First-principles data

gas-phase dissociative ionization e⁻ + ZnH(NEtMe) → Zn(NEtMe)⁺ + H + 2 e⁻ | CCSD(T)//ωB97X-D3(BJ) (remark: not checked against measurements) | 0 K thermochemical limit for the reaction: 10.82 eV
gas-phase DEA pathway from AsH(SiH₃) to the fragment anion SiH₃⁻ and its neutral counterpart AsH | PBE0-D3(BJ)//ωB97X-D3(BJ) (remark: not checked against measurements) | 0 K thermochemical limit for the reaction: 1.28 eV